First-principles data

We ran HSE06 with spin–orbit coupling on valence-band holes in Cl12CoSc7 in No. 148 and found that its largest ratio of power factor to scattering time at 300 K is 15 ×10¹⁰ W/(m K² s), its largest ratio of power factor to scattering time at 600 K is 16 ×10¹⁰ W/(m K² s) and its largest ratio of power factor to scattering time at 900 K is 16 ×10¹⁰ W/(m K² s).